First-principles data

Formula & Case & Functional & Remark & Absolute ²H quadrupole coupling constant C_Q, averaged over 22 sites [MHz] & Minimum magnitude of the ²H quadrupolar coupling constant C_Q over 22 sites [MHz] & Largest absolute ²H quadrupole coupling constant C_Q among 22 sites [MHz] & 1σ spread in the magnitude of C_Q(²H) across 22 sites [MHz] & ²H NQCC magnitude abs(C_Q), averaged over the 8 sites where it is bonded to 1 Ga and 1 Zn [MHz] & ²H quadrupole coupling constant magnitude C_Q averaged over the 8 sites where the ²H bonds to 2 Zn [MHz] \\
\hline
amorphous gallium zinc oxide with an atomic Ga:Zn ratio of 1:5 & H on metal at an O vacancy holding one H (charge +1) & r²SCAN & such values missed their lab check, which had only other elements; a learned potential made the glass; some sites include a lasting rearrangement of the glass & 0.061 & 0.036 & 0.093 & 0.015 & 0.073 & 0.059 \\